compound	symmetry	case	method	result	observed
EuZr₆WO₁₆	No. 1	-	PBE0	calculated band-gap energy 1.79 eV	-
Zr₂Pd₉Hg	No. 123	H at an interstitial site (Hᵢ)	DFT (r2SCAN)	binding energy of a single interstitial H atom 0.24 eV; relaxation volume Ω_rel of an interstitial hydrogen atom 2.2 Å3; Δμ_tot of the cell upon incorporation of a single H atom 0.00 Bohr magnetons	-
V₂GeAs₃	No. 8	-	DFT (r2SCAN)	mass per unit volume 6.82 g/cm³; energy relative to competing phases 131 meV per atom; cohesive energy E_c 3.97 eV atom⁻¹; density of states at the Fermi level 0.30 per eV per atom	-
α-As₂Te₃	No. 12	-	r2SCAN+D4	mean surface energy of the equilibrium morphology 0.24 J m⁻²; surface area fraction of the dominant form on the equilibrium crystal shape 29 %; flatness of the equilibrium crystal habit 1.43; degree of elongation of the equilibrium particle shape 1.43; energy of formation of a 5 nm nanocrystal 0.058 eV atom⁻¹	-
Be₂BPN₄	No. 20	(110)-oriented surface	DFT (r2SCAN)	ionization potential (IP) 6.19 eV	-
Ac2MgHfTe6	P21/c	(001) surface	r2SCAN+rVV10	ionization potential (IP) 5.29 eV	-
ordered Fe₃Ge₀.₅Si₀.₅	No. 187	-	DFT (r2SCAN)	formation energy from the elements -0.09 eV atom⁻¹	-
BaZnGeO₄	No. 1	-	DFT (r2SCAN)	cell volume per atom 15.8 Å³/atom	-
Nb₃Sb₂	No. 139	-	DFT (r2SCAN)	mass per unit volume 8.28 g/cm³; energy relative to competing phases 152 meV per atom; cohesive energy E_c 5.09 eV atom⁻¹; density of states at the Fermi level 0.49 per eV per atom	-
NaTaTe₂	No. 194	-	DFT (r2SCAN)	formation energy from the elements -0.61 eV atom⁻¹	-
GaPO₄	No. 14	carriers: electrons	HSE06 with spin-orbit coupling where it matters, at 300 K	n-type DOS effective mass m_d* at the HSE06 level 0.56 m_0	-
BeSnP₂	No. 115	-	r2SCAN+rVV10	mass per unit volume 3.96 g/cm³; energy relative to competing phases 14 meV per atom; cohesive energy E_c 3.90 eV atom⁻¹	-
K7LiSi8	Pa-3	-	DFT (r2SCAN)	bulk modulus B 19 GPa	-
Ba₅SrMg₂Si₄O₁₆	No. 13	(001)-oriented surface	DFT (r2SCAN)	ionization potential (IP) 5.44 eV	-
LaZr₂CN₂	No. 164	(01-11)-oriented surface	DFT (r2SCAN)	E_surf 1.44 J m⁻²	-
Y₂O₃	No. 167	-	hybrid DFT (HSE06)	calculated minimum vertical gap between the valence and conduction bands 6.22 eV; mass per unit volume 5.18 g/cm³; energy relative to competing phases 54 meV per atom	Y2O3 (Ia-3): band gap 5.6 eV (approximate), density 5.01 g/cm³ (theoretical density)